Simulation summary

When gaseous AsCl3 is calculated with PBE0-D3(BJ), the As-Cl bond length (central atom to ligand) is 2.168 Å, the central As atomic charge from intrinsic atomic orbitals is 0.81 e and the net atomic charge of the central arsenic atom by Bader partitioning is 1.39 e.

We ran PBE0-D3(BJ) on gaseous AsCl2Br and found that its As-Cl bond length (central atom to ligand) is 2.170 Å, its As-Br bond length (central atom to ligand) is 2.329 Å, its central As atomic charge from intrinsic atomic orbitals is 0.75 e and its net atomic charge of the central arsenic atom by Bader partitioning is 1.28 e.

When gaseous AsCl2⁻ (singlet, anion of: arsenic dichloride) is calculated with ωB97X-D3(BJ) (remark: a ground state's spin is unsure), the As–Cl interatomic distance (central atom to ligand) is 2.267 Å and the Cl–As–Cl interatomic angle is 98 deg.

We ran PBE0-D3(BJ) on gaseous AsCl and found that its As-Cl bond length (central atom to ligand) is 2.145 Å, its central As atomic charge from intrinsic atomic orbitals is 0.23 e and its net atomic charge of the central arsenic atom by Bader partitioning is 0.47 e.